First-principles data

| compound | space group | system | theory | energy of substitution [eV] |
|---|---|---|---|---|
| Ga7 Te10 | R32, rhombohedral | C-on-Ga substitution (CGa) (site 1 of 3), 1 of 14 replaced | r2SCAN meta-GGA | 4.80 |
| Hf1 Mg1 Pd2 | P6<sub>3</sub>/mmc, hexagonal | Au-on-Pd substitution (AuPd), 1 of 16 replaced | r2SCAN meta-GGA | 0.20 |
| B1 Pt2 | P6<sub>3</sub>/mmc, hexagonal | Ir-on-Pt substitution (IrPt), 1 of 16 replaced | DFT (PBEsol) | 0.27 |
| S8 Sn3 Ta1 | P2/m, monoclinic | Cl-on-S substitution (ClS) (site 1 of 4), 1 of 16 replaced | HSE06+D3(BJ) | 0.16 |